DFT results

crystal & symmetry & case & functional & volume [Å³/atom] \\
\hline
TaW2Mo5 & P4/mmm & - & DFT (PBEsol) & 15.6 \\
FeCuC5N6O & I4mm, No. 107 & +0.8% isotropic strain within the (110) plane & MACE-MPA-0 (machine-learned potential) & 20.1 \\